Simulation summary

Within PBE0, Sb2ScBiSe3Te3 [Pm] (remark: doubtful: it includes the strain energy of another functional's geometry) is found to have a formation energy referenced to the R3m phases of Sb2Sc2Se3Te3 and Sb2Bi2Se3Te3 of -11.16 meV/atom.

Bi3Sb4ScSe6Te6 [Pm] was studied in MS0 (remark: doubtful: it includes the strain energy of another functional's geometry), where its formation energy referenced to the R3m phases of Sb2Sc2Se3Te3 and Sb2Bi2Se3Te3 equals 6.922 meV/atom.

BiSb4Sc3Se6Te6 [Pm] was studied in HSE06+D3, where its formation energy referenced to the R3m phases of Sb2Sc2Se3Te3 and Sb2Bi2Se3Te3 equals 11.38 meV/atom.